## In3P2As (P3m1, trigonal), neutral vacant phosphorus site (site 2 of 2), supercell of 24 atoms
PBEsol+D3 results
remark: doubtful: the moment doesn't fit the electron count, so bands are partly filled on this k-mesh
theoretical gap between filled and empty levels: 0.000 eV

## Al3Cu4AgPt2(010) slab (Cm, monoclinic), 4.2 Å slab
MACE-MPA-0 (machine-learned potential) results
surface energy: 1.09 J/m2

## PtWTa2Si2Ge2 (Pm, monoclinic)
AM05 results
remark: doubtful: it includes the strain energy of another functional's geometry
formation energy: -0.14 eV/atom

## Pb3STe2(100) slab (I4/mmm, tetragonal), 11.1 Å slab
r2SCAN results
electron affinity: 4.31 eV

## Ga2TeSe (R3m, rhombohedral), nanosheet, 2-layer stack
HSE06@PBE results
remark: doubtful
ionization energy: 5.18 eV

## Ge3Si (P-6m2), Al substituting for Si, 1 in 8
r2SCAN results
substitution energy: 0.27 eV

## Sn2Ba2Na3KO8 (P1, triclinic)
PBE+D3(BJ) results
mean electron effective mass: 0.34 m_e

## Hf2InYO7 (C2, monoclinic)
revTPSS results
remark: doubtful: it includes the strain energy of another functional's geometry
formation energy: -2.98 eV/atom

## Fe2O3 (R-3c), (0001) surface, 4.4 Å film
r2SCAN+rVV10 results
remark: doubtful
work function: 3.58 eV
experiment: Fe2O3 (α, R-3c): work function = 4.5 eV (single crystal, (0001) face, ion-bombarded surface)

## fluorite-type Al2Pt (Fm-3m, cubic), neutral vacant aluminum site, supercell of 24 atoms, under platinum-rich conditions
PET-OMAD-S (machine-learned potential) results
formation energy: 1.35 eV

## MoWSe4 (C2/m, monoclinic), nanosheet, 2-layer stack
PBE+D3(BJ) results
cleavage energy: 0.59 J/m2

## GaInSe2 (P-3m1, trigonal), nanosheet, 3-layer stack
HSE06 results
remark: doubtful
electron affinity: 4.31 eV

## GaInAsSb(11-20) slab (R3m, rhombohedral), 4.4 Å slab
PBEsol+D3(BJ) results
electron affinity: 3.85 eV

## 1T-TiSe2 (P-3m1)
LDA results
density of states within about 0.4 eV of the Fermi level: 0.335 states/eV per atom

## Si2CN4(100) slab (Aea2, orthorhombic), 8.3 Å slab
PBE results
ionization energy: 6.31 eV

## r-BN, nanosheet, 2-layer stack
PBE results
remark: doubtful
ionization energy: 5.73 eV